r2SCAN predicts that InAlP2 (P-4m2) with Be on 12.5% of the Al sites (1.4×10²¹ cm⁻³) (ordered alloy, periodic array of neutral dopants, at the undoped r2SCAN lattice, no spin-orbit coupling) (remark: the same calculation in HSE06 missed its lab check) has a calculated shift in bandgap energy from the undoped to the doped crystal (host-like band edges) of -0.007 eV.
HSE06 on r²SCAN geometries predicts that a Zn atom (bonded to 5 O; to 4 O without the defect; 3.80 Å from the defect) at interstitial H (charge -1; as H on metal; nearest metals Zn at 1.6 Å, Zn at 1.7 Å, Zn at 2.4 Å, Zn at 2.5 Å and In at 3.1 Å) in indium zinc oxide (amorphous, 1 In per 5 Zn) (remark: such values missed their lab check; a learned potential made the glass; usually not the lowest form at this charge) has a zinc-67 quadrupolar coupling C_Q of -22.0 MHz.
HSE06 gives nitrogen incorporated in place of oxygen in an amorphous oxide of In, Ga and Zn in the atomic ratio 1:1:4 (oxygen position formerly bound to gallium (1.83 Å), zinc (1.98 Å) and indium (2.05 Å)) (remark: a learned potential made the glass; not checked against measurements, and a related check on crystals missed; a single hole may be bound too weakly; one site in one model; includes a lasting rearrangement of the glass) an effective correlation energy U_eff of -0.30 eV.
G0W0@ωB97X-D3(BJ)//ωB97X-D3(BJ) predicts that gaseous Si(OMe)3(OtBu) (name: (tert-butoxy)trimethoxysilane) has a binding energy of occupied level 7 counted down from the HOMO, degenerate levels counted once of 12.7 eV, a binding energy of occupied level 8 counted down from the HOMO, degenerate levels counted once of 13.1 eV, a binding energy of occupied level 9 counted down from the HOMO, degenerate levels counted once of 13.6 eV, a binding energy of occupied level 10 counted down from the HOMO, degenerate levels counted once of 14.1 eV, a binding energy of occupied level 11 counted down from the HOMO, degenerate levels counted once of 15.1 eV and a binding energy of occupied level 12 counted down from the HOMO, degenerate levels counted once of 15.1 eV.